Computed values

I-for-H exchanged 4H-SiC(0001) (12.2 per nm²) starting from one H on every top Si, 0.98 nm² cell
functional: r2SCAN+rVV10
remark: a rebuilt layer, which a real surface needn't reach; from a provisional projection; on the hexagonally stacked one of this polytype's two terraces
mean I-Si ICOHP (added I bonded to 1 Si): -4.48 eV
mean I-Si bond order ICOBI (added I bonded to 1 Si): 0.78